{"compound": "La₃RhAl₃Sn₂", "space_group": "P6̄2m, No. 189", "method": "optPBE-vdW", "density of states within about 0.2 eV of the Fermi energy [states/eV per atom]": 0.436}
{"compound": "(110)-oriented Co₂Pt₃Cu surface", "space_group": "P4/mmm, No. 123", "system": "t_film = 7.6 Å", "method": "DFT-PBEsol", "density of states within about 0.2 eV of the Fermi energy [states/eV per atom]": 1.079, "spin polarization ratio near the Fermi energy [%]": -56.00, "highest spin magnetic moment among all atomic sites [μB]": 2.048}
{"compound": "Ti₂MoGe₆", "space_group": "C222, No. 21", "method": "DFT-HSE06", "density of states within about 0.2 eV of the Fermi energy [states/eV per atom]": 0.247}
{"compound": "GdCuGe", "space_group": "P63/mmc", "system": "(11-20) surface, 4.2 Å film", "method": "DFT-PBEsol", "remark": "doubtful", "density of states within about 0.2 eV of the Fermi energy [states/eV per atom]": 0.337, "spin polarization ratio near the Fermi energy [%]": -17.53}
{"compound": "TiTe₄", "system": "(110)-oriented slab, ~14 Å thick, outermost Te replaced by Se", "method": "vdW-DF2", "density of states within about 0.2 eV of the Fermi energy [states/eV per atom]": 0.342}
{"compound": "SrPdIn", "space_group": "P-62m", "system": "(10-10) surface, 19.6 Å film", "method": "GAM", "remark": "doubtful", "density of states within about 0.2 eV of the Fermi energy [states/eV per atom]": 0.577}
{"compound": "(110)-oriented V₅Mo₄Rh surface", "space_group": "P4/mmm, No. 123", "system": "t_film = 8.6 Å", "method": "DFT-HSE06", "density of states within about 0.2 eV of the Fermi energy [states/eV per atom]": 0.651}
{"compound": "(110)-oriented Ti₄AlSb surface", "space_group": "C2/m, No. 12", "system": "t_film = 10.2 Å", "method": "DFT-r2SCAN", "density of states within about 0.2 eV of the Fermi energy [states/eV per atom]": 1.159}